Simulation summary

Cd on W's site in free-standing monolayer 2H-WS2 was studied in rev-vdW-DF2 (remark: such values missed their lab check), where its transition level above valence band (+1/0) equals 0.09 eV, its transition level below conduction band (+1/0) equals 1.78 eV, its transition level relative to the vacuum level (+1/0) equals -5.84 eV, its transition level above valence band (0/-1) equals 1.09 eV, its transition level below conduction band (0/-1) equals 0.77 eV and its transition level relative to the vacuum level (0/-1) equals -4.84 eV.
Within DFT-r2SCAN, B-site Mg (MgB) in c-BN (total spin moment of 1 μB in the 0 charge state and 0 μB in the -1 charge state) (remark: depends on the cell's size; this method missed its lab check) is found to have a transition level above valence band (0/-1) of 0.38 eV and a transition level below conduction band (0/-1) of 4.62 eV.
Within DFT-HSE06, Si-site Ti (TiSi) in sinoite (Si₂N₂O) (total spin moment of 0 μB in the 0 charge state and 1 μB in the -1 charge state) is found to have a transition level above valence band (0/-1) of 4.30 eV and a transition level below conduction band (0/-1) of 2.29 eV.
Within HISS, Ga-site Bi (BiGa) in β-Ga₂O₃ (space group #12) (6-fold O-coordinated Ga site, mean distance 2.00 Å, total magnetic moment 1 μB for q = +1 and 0 μB for q = 0) (remark: this method missed its lab check) is found to have a transition level above valence band (+1/0) of 2.64 eV and a transition level below conduction band (+1/0) of 2.75 eV.
Within DFT-HSE06, Hf-site Al adjacent to Hf-site Ti (AlHf–TiHf) in HfZrO₄ (space group #7) (ordered phase of the alloy, minimum-energy defect configuration at each q) (remark: its two charges lie on unlike sites or axes; not checked against measurements) is found to have a transition level above valence band (-1/-2) of 3.94 eV, a pressure coefficient of the transition level's height above the valence band (-1/-2) of 27 meV/GPa and a pressure coefficient of the transition level's depth below the conduction band (-1/-2) of -16 meV/GPa.
Within DFT-HSE06, O-site Se (SeO) in zircon-type ZrSiO₄ (remark: a charge may not be stable; the host's gap may be too narrow) is found to have a transition level above valence band (+4/+3) of 2.08 eV, a transition level below conduction band (+4/+3) of 4.38 eV, a transition level above valence band (+3/+2) of 2.14 eV and a transition level below conduction band (+3/+2) of 4.32 eV.
a neighbouring Co_W + O_Se defect pair in a free-standing 2H-WSe₂ monolayer was studied in DFT-HSE06 (remark: such values missed their lab check), where its transition level above valence band (-1/-2) equals 2.09 eV, its transition level below conduction band (-1/-2) equals -0.02 eV and its transition level relative to the vacuum level (-1/-2) equals -3.38 eV.
the outer-site Cl_S defect in freestanding single-layer TiS₃ was studied in rev-vdW-DF2 (remark: a carrier spreads over the cell; such values missed their lab check), where its transition level above valence band (+1/0) equals -0.11 eV, its transition level below conduction band (+1/0) equals 0.41 eV and its transition level relative to the vacuum level (+1/0) equals -5.69 eV.
A substitutional Ge impurity adjacent to the F interstitial (Ge_Si–Fᵢ) in Si-I (net spin moment: 1 μB for charge 0, 0 μB for charge -1, metastable defect configuration for charge 0) was studied in DFT-HSE06 (remark: one charge is never the lowest (negative U); the pair isn't bound at some charges), where its transition level above valence band (0/-1) equals 0.05 eV and its transition level below conduction band (0/-1) equals 1.09 eV.
O-site C adjacent to Al-site Zn (CO–ZnAl) in α-Al₂O₃ (space group #167) (charge-state-specific ground-state geometry) was studied in DFT-HSE06 (remark: its two charges lie on unlike sites or axes; not checked against measurements), where its transition level above valence band (+1/-1) equals 3.39 eV, its pressure coefficient of the transition level's height above the valence band (+1/-1) equals 5 meV/GPa and its pressure coefficient of the transition level's depth below the conduction band (+1/-1) equals 46 meV/GPa.
Within PBEsol on r2SCAN geometries, interstitial Ge in H-free amorphous SiOC at 9% C (most stable site in each amorphous cell, cell-averaged) (remark: not checked against measurements; the glass is a bond-switching model; a charge between them is left out, as it didn't stay on the guest) is found to have a transition level above valence band (+2/0) of 1.77 eV.
Si-site As adjacent to C-site Cl (AsSi–ClC) in 4H-SiC (space group #186) (on the hexagonal C and hexagonal Si sites, magnetic moment 0 μB in the +2 charge state and 1 μB in the +1 state, metastable configuration at charge +2) was studied in DFT-HSE06 (remark: depends on the cell's size), where its transition level above valence band (+2/+1) equals 2.23 eV and its transition level below conduction band (+2/+1) equals 0.91 eV.
O-site N (NO) in o-HfO₂ (space group #29) (O site in a shell of 4 Hf, mean radius 2.18 Å, charge states +5 and +4 with net moments of 0 μB and 1 μB respectively, the +5 state being metastable) was studied in DD-r2SCAN (remark: it has rearranged away from the named sites; one charge is never the lowest (negative U); an unsure charge correction; a lower structure may be missing; the host itself traps this carrier about as well), where its transition level above valence band (+5/+4) equals 0.43 eV and its transition level below conduction band (+5/+4) equals 6.45 eV.
Within DFT-HSE06, the Mn interstitial (Mnᵢ) in α-Si₃N₄ (remark: a lower state may be missing; less sure for a partly filled d or f shell; the host's gap may be too narrow; this method missed its lab check) is found to have a transition level above valence band (0/-2) of 5.08 eV and a transition level below conduction band (0/-2) of 1.05 eV.
S on N's site next to interstitial H in wurtzite GaN (space group P63mc) (net spin 1 μB at charge +1 and 0 μB at charge 0, in a metastable form at charge +1) was studied in DD-r2SCAN (remark: one charge is never the lowest (negative U); the pair isn't bound at some charges), where its transition level above valence band (+1/0) equals 1.50 eV and its transition level below conduction band (+1/0) equals 2.19 eV.
Sb-site Cl (ClSb) in Al₈SbAs₇ (space group #216) (alloy with an ordered atomic arrangement) was studied in DFT-HSE06 (remark: a charge may not be stable), where its transition level above valence band (+2/+1) equals 1.30 eV, its transition level below conduction band (+2/+1) equals 0.37 eV, its transition level above valence band (+1/0) equals 1.39 eV and its transition level below conduction band (+1/0) equals 0.27 eV.
Al-site Pd (PdAl) in cubic AlSb was studied in DFT-HSE06 (remark: spin-orbit coupling matters here, and is left out; less sure for a partly filled d or f shell), where its transition level above valence band (+1/0) equals 0.21 eV, its transition level below conduction band (+1/0) equals 1.55 eV, its transition level above valence band (0/-1) equals 0.60 eV, its transition level below conduction band (0/-1) equals 1.16 eV, its transition level above valence band (-1/-2) equals 1.09 eV and its transition level below conduction band (-1/-2) equals 0.66 eV.
Rh_i in amorphous Ge₂As₃Se₅ (most stable site in each amorphous cell, cell-averaged) was studied in r2SCAN+rVV10 on r2SCAN geometries (remark: not checked against measurements; a learned potential made the glass; the guest binds to a flaw of the glass in some cells; inside a band), where its transition level above valence band (+3/+1) equals -0.14 eV.
Ir on Sr's site in cubic SrTiO3 (space group Pm-3m) was studied in DFT-HSE06 (remark: spin-orbit coupling matters here, and is left out; less sure for a partly filled d or f shell; an unsure finite-size correction; the host's gap is unsure), where its transition level above valence band (+5/+4) equals 0.42 eV and its transition level below conduction band (+5/+4) equals 2.91 eV.
Within DD-RSH-CAM + a hydrogenic model with r2SCAN's band mass, the Ag interstitial (Agᵢ) in wurtzite CdS (remark: a lower state may be missing; less sure for a partly filled d or f shell; this method missed its lab check) is found to have a transition level above valence band (+1/0) of 2.78 eV and a transition level below conduction band (+1/0) of 0.03 eV.
the Ni adatom on freestanding monolayer 2H-MoS₂ under 4% biaxial tensile strain was studied in r2SCAN+rVV10 with spin–orbit coupling (remark: such values missed their lab check), where its transition level above valence band (+1/0) equals -0.22 eV, its transition level below conduction band (+1/0) equals 1.09 eV and its transition level relative to the vacuum level (+1/0) equals -6.12 eV.
In-site Mg adjacent to In-site Mg (MgIn–MgIn) in bixbyite In₂O₃ (space group #206) (charge-state-specific ground-state geometry) was studied in DD-r2SCAN (remark: the pair may not be bound; its two charges lie on unlike sites or axes; not checked against measurements), where its transition level above valence band (0/-2) equals 2.05 eV, its pressure coefficient of the transition level's height above the valence band (0/-2) equals 3 meV/GPa and its pressure coefficient of the transition level's depth below the conduction band (0/-2) equals 32 meV/GPa.
Within HISS, Sn-site vanadium in rutile SnO₂ (space group #136) (total spin moment of 0 μB in the +1 charge state and 1 μB in the 0 charge state) (remark: this method missed its lab check) is found to have a transition level above valence band (+1/0) of 1.18 eV and a transition level below conduction band (+1/0) of 2.87 eV.
Within HISS, a P-on-Ga antisite defect (PGa) in cubic GaP (total spin moment of 1 μB in the +1 charge state and 0 μB in the 0 charge state) (remark: this method missed its lab check) is found to have a transition level above valence band (+1/0) of 1.48 eV and a transition level below conduction band (+1/0) of 1.06 eV.